DFT (r2SCAN) gives Sn15Zn16AgAs24N8 (P1) a volume of 21.6 Å³/atom.

DFT (PBEsol) gives orthorhombic magnesium germanium nitride a bulk modulus of 154 GPa.

GW (G0W0 from r2SCAN) predicts that VBa2N3 (Cmce) (start: r²SCAN) has a calculated band gap of 2.58 eV.

DFT (r2SCAN) predicts that Na2SiOS2 (Cmc2_1) has a flatness of the equilibrium shape of 1.616, a share of the equilibrium shape on its main form of face of 38 %, a mean surface energy of the equilibrium shape of 0.31 J/m² and a formation energy of a 5 nm particle of -1.624 eV per atom.